Task: estimate the PBE result for rhombohedral GST124 (space group R-3m) (+0.5% (10-10) biaxial strain).
Answer: strain energy per atom 0.252 meV atom⁻¹ and avg. in-plane stress (+ = tension) 0.323 GPa

Q: What does PBE give for trigonal TiHfSi2C4 (space group P3m1) (-3% (0001) biaxial strain)?
A: The strain energy per atom is 28.34 meV atom⁻¹ and the avg. in-plane stress (+ = tension) is -12.29 GPa.

Task: estimate the PBE result for tetragonal barium peroxide (space group I4/mmm) (uniaxial [110] strain of -1.5%).
Answer: directionally averaged hole effective mass (harmonic mean) 2.909 m₀, strain energy per atom 1.386 meV atom⁻¹ and longitudinal stress in uniaxial tension (+) or compression (−) -1.798 GPa

Q: What does LAK give for rhombohedral In3ScO6 (space group R3) (+1.6% (0001) biaxial strain)?
A: The electron effective mass is 0.29 m₀.

Task: estimate the PBEsol result for monoclinic RuZrGe2Si2 (space group C2) (uniaxial [010] strain of -3%).
Answer: strain energy per atom 6.126 meV atom⁻¹ and longitudinal stress in uniaxial tension (+) or compression (−) -4.773 GPa

Task: estimate the PBE result for alpha-cristobalite silica.
Answer: lowest Γ-point phonon frequency excluding acoustic modes (imaginary reported as negative) 74.10 cm^-1

Q: What does PBE give for monoclinic CSi2 (space group C2/m) (-2.4% (100) biaxial strain)?
A: The density of states at the Fermi energy is 0.210 states/eV per atom, the strain energy per atom is 12.31 meV atom⁻¹ and the avg. in-plane stress (+ = tension) is -5.920 GPa.

Q: What does GFN1-xTB (tight binding) give for trigonal ordered Ga0.5Al0.5P (space group P3m1)?
A: The volume per atom is 21.9 Å3/atom.

Task: estimate the PET-MAD-S 1.6 (machine-learned potential) result for CdHgTe2 (space group P3m1) (P3m1 order with 50% unlike pairs).
Answer: volume per atom 35.4 Å3/atom

Task: estimate the PBE result for ScTaB4 (space group Pmmm) (-1% biaxial strain in the (001) plane).
Answer: maximum distance from B to its first-shell neighbors 1.816 angstrom and (001) out-of-plane strain 0.311 %

Task: estimate the HSEsol result for trigonal HfSSe (space group P-3m1) (P-3m1 ordered phase, 38% dissimilar pairs) (remark: doubtful: it includes the strain energy of another functional's geometry).
Answer: energy difference ΔE with respect to the P3m1 arrangement having 38% dissimilar-atom pairs -2.141 meV atom⁻¹

Task: estimate the PBEsol result for trigonal ordered In0.5Al0.5N (space group P3m1).
Answer: G_VRH 75.37 GPa, Hill-averaged Young's modulus 195.7 GPa, elastic constant C11 262.3 GPa, elastic constant C12 109.5 GPa and elastic constant C13 96.63 GPa

Task: estimate the PBEsol result for trigonal AlTa2TiC2 (space group P3m1) (shear strain of +2.25% between the [11-20] and [0001] directions).
Answer: density of states within about 0.4 eV of the Fermi energy 0.332 states/eV per atom, strain energy per atom 3.363 meV atom⁻¹ and shear component of the stress tensor 3.708 GPa

Q: What does PBEsol give for orthorhombic Ga2In4As3Sb3 (space group Amm2) (external pressure of 4.5 GPa)?
A: The volume per atom is 22.1 Å3/atom.

Q: What does LDA give for trigonal ordered Ge0.25Si0.75 (space group P3)?
A: The electron effective mass is 0.25 m₀.

Q: What does PBE give for a sheet of WSSe (+1% biaxial strain in its plane)?
A: The calculated bandgap is 1.52 eV.